Calculated properties

RhCl(PF3)2 adsorbed on the Rh(100) surface; rev-vdW-DF2 (remark: a bond is so stretched that an adsorbate may be little more than its pieces; some starts fell apart, so it may be short-lived); nearest-neighbour distance from adsorbate Rh to surface Rh: 2.50 Å; nearest surface Rh distance from adsorbate Cl: 2.38 Å; nearest surface Rh distance from adsorbate P: 2.16 Å; intramolecular Rh–Cl bond length of the adsorbed species: 2.66 Å; intramolecular Rh–P bond length of the adsorbed species: 2.15 Å; longest F-P bond length in the adsorbate: 1.59 Å